{"formula": "IrRuMgO6", "sg": "P-31c", "xc": "r2SCAN", "EFG tensor eigenvalue Vzz for Mg [×10²¹ V/m²]": 0.03, "EFG tensor eigenvalue Vzz for Ru [×10²¹ V/m²]": 4.88, "EFG asymmetry parameter η at the Ru site": 0.00, "Ru NQCC (absolute value) [MHz]": 54.2, "highest NQR transition frequency for Ru [MHz]": 16.3, "EFG tensor eigenvalue Vzz for O [×10²¹ V/m²]": 8.48}
{"formula": "Al2PtAcGe", "sg": "I4mm", "xc": "r2SCAN", "orbital-resolved DOS at EF for Ac 6d (eV⁻¹ per Ac atom)": 0.35, "orbital-resolved DOS at EF for Ac 5f (eV⁻¹ per Ac atom)": 0.076, "orbital-resolved DOS at EF for Pt 5d (eV⁻¹ per Pt atom)": 0.12, "orbital-resolved DOS at EF for Al 3p (eV⁻¹ per Al atom)": 0.20, "orbital-resolved DOS at EF for Ge 4s (eV⁻¹ per Ge atom)": 0.014, "orbital-resolved DOS at EF for Ge 4p (eV⁻¹ per Ge atom)": 0.16}
{"formula": "TaMnSr4O8", "sg": "Cmmm", "xc": "r2SCAN+U", "band gap pressure coefficient [meV/GPa]": -14.5, "calculated change in band gap per unit volumetric strain [eV]": 1.85, "calculated volume deformation potential of the minimum direct band gap [eV]": 1.85, "volume dependence of the magnetic moment, ∂ln m/∂ln V": 0.16, "modulus of hydrostatic compression [GPa]": 128}
{"formula": "Li3Cr2C2O14P2", "sg": "P1", "xc": "r2SCAN+U shifted to the HSE06 gap", "calculated onset–gap separation (E_onset − E_gap) [eV]": 0.05, "direct absorption onset at α = 10 μm⁻¹ [eV]": 0.95, "optical absorption coefficient for vertical transitions at a wavelength of 589 nm [per μm]": 7.7, "ideal solar cell efficiency for a 0.5 μm thick absorber with direct absorption only [%]": 26.3}